Cr hopping between interstitial positions in CuAu-I ordered In0.5Ga0.5As (an ordered alloy, path: the lowest for long-range travel within one plane, charge +1) was studied in DFT-r2SCAN (remark: a rival form or path lies close; not checked against measurements), where its pressure derivative of the migration barrier, dE_m/dP equals 5.1 Å^3, its strain derivative of the migration barrier for biaxial strain in the (001) plane (tensile positive) equals -25 meV/%, its minimum strain derivative of the migration barrier over orientations, for tensile strain under uniaxial stress along [100] of the tetragonal cell equals -19 meV/% and its maximum strain derivative of the migration barrier over orientations, for tensile strain under uniaxial stress along [100] of the tetragonal cell equals -6 meV/%.